Simulation summary

| Formula | Space group | System | Functional | Remark | Result |
|---|---|---|---|---|---|
| SbBrCl3 | P1 | neutral Cl vacancy (site 4 of 6), 30-atom cell, from the pure elements | HSE06+D3(BJ) | doubtful: it includes the strain energy of another functional's geometry | formation enthalpy 1.38 eV |
| ordered Zn0.2Cd0.8Se0.2S0.2Te0.6 | Cm | - | HSE12 | - | computed bandgap energy 1.45 eV |
| diiron carbide (Fe2C) | - | (010) film, about 10 Å thick, with Cr for the outermost Fe | HSE06 | - | magnetization M 1.54 μB per atom |
| HfZr2Ag (110) surface | P4/mmm | 11.1 Å film | SevenNet-0 (machine-learned potential) | - | surface energy γ 1.38 J/m^2 |
| Mg3Ga2Al (010) surface | Ibam | 14.2 Å film | PBEsol | doubtful | D(E) averaged from about 0.2 eV below to about 0.2 eV above E_F 0.320 states/eV per atom |
| Rb2CaZn2Se3S | Cm | - | PBEsol | - | computed bandgap energy 1.75 eV |
| Fe2Rh6B | Fm-3m | C_B, 1 in 4 | PBEsol+DMFT | - | highest long-lived on-site d-electron moment in the paramagnetic (PM) phase 2.903 Bohr magnetons; maximum instantaneous local moment of a d shell 3.061 Bohr magnetons |
| CaMgSn | P4/nmm | Ge_Sn, 1 in 8 | r2SCAN | - | length of lattice vector a 4.598 Å; lattice parameter c 7.662 Å; ⟨d_NN⟩ (dopant site, 9-fold coordination) 3.094 Å; lattice volume change on a per-atom basis -1.732 % |
| ScHf4Rh5 (110) surface | P4/mmm | 9.2 Å film | HISS | - | D(E) averaged from about 0.2 eV below to about 0.2 eV above E_F 0.369 states/eV per atom |
| Mg2Y3Au2AgIn | Amm2 | - | PBEsol | - | D(E) averaged from about 0.2 eV below to about 0.2 eV above E_F 0.713 states/eV per atom |
| MnFeCo3Pd3 | C2/m | - | PBEsol | - | volumetric mass density 10.02 g/cm³; ⟨d_NN⟩ 2.595 Å; length of lattice vector a 7.298 Å; b-axis length 7.379 Å; lattice parameter c 5.215 Å; interaxial angle β in the conventional cell 134.3 ° |
| EuCoGe3 (100) surface | I4mm | 4.2 Å film | PBEsol | - | D(E) averaged from about 0.2 eV below to about 0.2 eV above E_F 1.484 states/eV per atom; highest spin magnetic moment among all atomic sites 6.766 Bohr magnetons |